Computed values

Within HSE06, Hf₀.₅Zr₀.₅O₂:(Lu,Ta) in the polar Pca2₁ phase, on 12.5% and 12.5% of cation sites respectively (σ = 0, single SQS configuration, Hf₁₂Zr₁₂Lu₄Ta₄O₆₄) (remark: not checked against measurements) is found to have an average high-frequency dielectric constant ε∞ of 4.56.

Within HSE06, t-phase (P42/nmc) ZrO₂ with Al and Ga dopants on 6.25% and 6.25% of the cation sites and compensating vacancies on 3.12% of the O sublattice (σ = 0, single SQS configuration, Zr₂₈Al₂Ga₂O₆₂) (remark: not checked against measurements; the tetragonal cell is distorted, and is tetragonal only on average) is found to have an average high-frequency dielectric constant ε∞ of 4.52.

Ti-substituted Pca2₁ Hf₀.₅Zr₀.₅O₂, 3.12% of cation sites (σ = 0, single SQS configuration, Zr₁₆Hf₁₅TiO₆₄) was studied in LDA (remark: not checked against measurements), where its average high-frequency dielectric constant ε∞ equals 5.41.

Within r2SCAN+rVV10, P42/nmc-phase Hf₀.₅Zr₀.₅O₂ whose cation sites are 3.12% Ba and whose O sites are 1.56% vacant, the vacancies compensating the dopant (epitaxial constraint: polar phase (111), biaxial strain +3%, orientation of lowest energy for this phase, 1 SQS, Zr₁₆Hf₁₅BaO₆₃) (remark: not checked against measurements; the tetragonal cell is distorted, and is tetragonal only on average) is found to have an average high-frequency dielectric constant ε∞ of 4.86.

Within r2SCAN+rVV10, Hf₀.₅Zr₀.₅O₂ (polar orthorhombic, Pca2_1) co-doped with La on 6.25% and Ga on 6.25% of cation sites, with charge-compensating vacancies on 3.12% of the O sublattice (σ = 0, single SQS configuration, Hf₁₄Zr₁₄La₂Ga₂O₆₂) (remark: not checked against measurements) is found to have an average high-frequency dielectric constant ε∞ of 4.82.

Within r2SCAN+rVV10, P42/nmc-phase Hf₀.₇₅Zr₀.₂₅O₂ whose cation sites are 12.5% Al and whose O sites are 3.12% vacant, the vacancies compensating the dopant (σ = 0, single SQS configuration, Hf₂₁Zr₇Al₄O₆₂) (remark: not checked against measurements; the tetragonal cell is distorted, and is tetragonal only on average) is found to have an average high-frequency dielectric constant ε∞ of 4.58.

W-doped monoclinic HfO₂ (P21/c) with 12.5% of cation sites doped and charge-compensating cation vacancies on 6.25% of cation sites (σ = 0, single SQS configuration, Hf₂₆W₄O₆₄) was studied in r2SCAN+rVV10 (remark: not checked against measurements), where its average high-frequency dielectric constant ε∞ equals 4.73.

Within LDA, t-phase (P42/nmc) ZrO₂ with Y and Ti dopants on 6.25% and 3.12% of the cation sites and compensating vacancies on 1.56% of the O sublattice (σ = 0, single SQS configuration, Zr₂₉Y₂TiO₆₃) (remark: not checked against measurements) is found to have an average high-frequency dielectric constant ε∞ of 5.53.

Ca/Ta co-doped tetragonal ZrO₂ (P42/nmc) with 3.12% Ca and 6.25% Ta on the cation sites (σ = 0, single SQS configuration, Zr₂₉Ta₂CaO₆₄) was studied in r2SCAN+rVV10 (remark: not checked against measurements), where its average high-frequency dielectric constant ε∞ equals 5.10.

P42/nmc-phase HfO₂ whose cation sites are 3.12% Ca and whose O sites are 1.56% vacant, the vacancies compensating the dopant (epitaxial constraint: polar phase (001), biaxial strain -1%, orientation of lowest energy for this phase, 1 SQS, Hf₃₁CaO₆₃) was studied in r2SCAN+rVV10 (remark: not checked against measurements), where its average high-frequency dielectric constant ε∞ equals 4.71.

Within PBEsol, monoclinic (P21/c) ZrO2 with Gd on 6.25% of the cation sites and Nb on 6.25% of the cation sites (stress-free, one quasi-random Zr28Gd2Nb2O64 cell) (remark: not checked against measurements) is found to have an average high-frequency dielectric constant ε∞ of 5.37.

ZrO₂:(Lu,Ta) in the polar Pca2₁ phase, on 12.5% and 12.5% of cation sites respectively (σ = 0, single SQS configuration, Zr₂₄Lu₄Ta₄O₆₄) was studied in LDA (remark: not checked against measurements), where its average high-frequency dielectric constant ε∞ equals 5.50.

P42/nmc-phase Hf₀.₅Zr₀.₅O₂ whose cation sites are 6.25% Co and whose O sites are 3.12% vacant, the vacancies compensating the dopant (σ = 0, single SQS configuration, Hf₁₅Zr₁₅Co₂O₆₂) was studied in r2SCAN (remark: not checked against measurements; the tetragonal cell is distorted, and is tetragonal only on average), where its average high-frequency dielectric constant ε∞ equals 4.87.

Within PBEsol, P42/nmc-phase HfO₂ (tetragonal) (+3% biaxial strain relative to the polar phase's (011) plane, lowest-energy orientation for this phase) (remark: not checked against measurements; the tetragonal cell is distorted, and is tetragonal only on average) is found to have an average high-frequency dielectric constant ε∞ of 5.07.

Within LDA, monoclinic (P21/c) ZrO₂ with Gd on 6.25% and Sc on 6.25% of cation sites and compensating vacancies on 3.12% of O sites (σ = 0, single SQS configuration, Zr₂₈Gd₂Sc₂O₆₂) (remark: not checked against measurements) is found to have an average high-frequency dielectric constant ε∞ of 5.14.

P42/nmc-phase ZrO₂ whose cation sites are 6.25% Y and whose O sites are 1.56% vacant, the vacancies compensating the dopant (epitaxial constraint: polar phase (001), biaxial strain +1%, orientation of lowest energy for this phase, 1 SQS, Zr₃₀Y₂O₆₃) was studied in PBEsol (remark: not checked against measurements), where its average high-frequency dielectric constant ε∞ equals 5.42.

tetragonal (P42/nmc) ZrO2 with Ge on 6.25% of the cation sites (clamped to the polar phase's (001) plane at -1% biaxial strain, in its own lowest orientation, one quasi-random Zr30Ge2O64 cell) was studied in PBEsol (remark: not checked against measurements), where its average high-frequency dielectric constant ε∞ equals 5.50.

tetragonal (P42/nmc) HfO2 with Al on 3.12% of the cation sites and Nb on 3.12% of the cation sites (stress-free, one quasi-random Hf30AlNbO64 cell) was studied in PBEsol (remark: not checked against measurements; the tetragonal cell is distorted, and is tetragonal only on average; the cell is held, and may deform if free), where its average high-frequency dielectric constant ε∞ equals 5.08.

HfO₂:Sn (18.8 cat%) in the monoclinic P21/c phase (σ = 0, single SQS configuration, Hf₂₆Sn₆O₆₄) was studied in r2SCAN+rVV10 (remark: not checked against measurements), where its average high-frequency dielectric constant ε∞ equals 4.54.

Within PBEsol, monoclinic HfO₂, space group P21/c, doped with lanthanum (12.5% of cation sites) and containing 3.12% compensating oxygen vacancies (σ = 0, single SQS configuration, Hf₂₈La₄O₆₂) (remark: not checked against measurements) is found to have an average high-frequency dielectric constant ε∞ of 4.89.

Within r2SCAN+rVV10, polar orthorhombic (Pca21) Hf0.75Zr0.25O2 with Sc on 6.25% of the cation sites and compensating vacancies on 1.56% of the O sites (stress-free, one quasi-random Hf23Zr7Sc2O63 cell) (remark: not checked against measurements) is found to have an average high-frequency dielectric constant ε∞ of 4.77.

Within HSE06, ZrO₂:Sn (18.8 cat%) in the monoclinic P21/c phase (σ = 0, single SQS configuration, Zr₂₆Sn₆O₆₄) (remark: not checked against measurements) is found to have an average high-frequency dielectric constant ε∞ of 4.44.

tetragonal (P42/nmc) Hf0.5Zr0.5O2 with Sr on 3.12% of the cation sites and compensating vacancies on 1.56% of the O sites (clamped to the polar phase's (111) plane at +3% biaxial strain, in its own lowest orientation, one quasi-random Zr16Hf15SrO63 cell) was studied in r2SCAN+rVV10 (remark: not checked against measurements; the tetragonal cell is distorted, and is tetragonal only on average), where its average high-frequency dielectric constant ε∞ equals 4.78.

polar orthorhombic (Pca21) HfO₂ with La on 6.25% of the cation sites and F on 3.12% of the anion sites (σ = 0, single SQS configuration, Hf₃₀La₂O₆₂F₂) was studied in r2SCAN+rVV10 (remark: not checked against measurements), where its average high-frequency dielectric constant ε∞ equals 4.65.

monoclinic ZrO₂, space group P21/c, doped with boron (6.25% of cation sites) and containing 1.56% compensating oxygen vacancies (σ = 0, single SQS configuration, Zr₃₀B₂O₆₃) was studied in PBEsol (remark: not checked against measurements), where its average high-frequency dielectric constant ε∞ equals 5.11.

Within r2SCAN, monoclinic (P21/c) ZrO2 with Mg on 3.12% of the cation sites and Mo on 3.12% of the cation sites (stress-free, one quasi-random Zr30MgMoO64 cell) (remark: not checked against measurements) is found to have an average high-frequency dielectric constant ε∞ of 4.93.

Within HSE06, tetragonal (P42/nmc) Hf0.75Zr0.25O2 with Ga on 6.25% of the cation sites and compensating vacancies on 1.56% of the O sites (stress-free, one quasi-random Hf23Zr7Ga2O63 cell) (remark: not checked against measurements; the tetragonal cell is distorted, and is tetragonal only on average; the cell is held, and may deform if free) is found to have an average high-frequency dielectric constant ε∞ of 4.41.

Within PBEsol, the polar Pca2₁ phase of Hf₀.₅Zr₀.₅O₂ with 3.12 cat.% Ba and compensating vacancies on 1.56% of O sites (σ = 0, single SQS configuration, Zr₁₆Hf₁₅BaO₆₃) (remark: not checked against measurements) is found to have an average high-frequency dielectric constant ε∞ of 5.31.

P42/nmc-phase HfO₂ whose cation sites are 3.12% Mg and whose O sites are 1.56% vacant, the vacancies compensating the dopant (epitaxial constraint: polar phase (001), biaxial strain -1%, orientation of lowest energy for this phase, 1 SQS, Hf₃₁MgO₆₃) was studied in PBEsol (remark: not checked against measurements; the tetragonal cell is distorted, and is tetragonal only on average), where its average high-frequency dielectric constant ε∞ equals 5.06.

Within LDA, Ce-doped t-ZrO₂ (P42/nmc, 12.5% Ce on cation sites) (epitaxial constraint: polar phase (111), biaxial strain 0%, orientation of lowest energy for this phase, 1 SQS, Zr₂₈Ce₄O₆₄) (remark: not checked against measurements) is found to have an average high-frequency dielectric constant ε∞ of 5.90.

Within r2SCAN+rVV10, the polar Pca2₁ phase of HfO₂ with 12.5 cat.% Sc and compensating vacancies on 3.12% of O sites (σ = 0, single SQS configuration, Hf₂₈Sc₄O₆₂) (remark: not checked against measurements) is found to have an average high-frequency dielectric constant ε∞ of 4.67.

the polar Pca2₁ phase of HfO₂ with 9.38 cat.% Zn and compensating vacancies on 4.69% of O sites (σ = 0, single SQS configuration, Hf₂₉Zn₃O₆₁) was studied in r2SCAN+rVV10 (remark: not checked against measurements), where its average high-frequency dielectric constant ε∞ equals 4.64.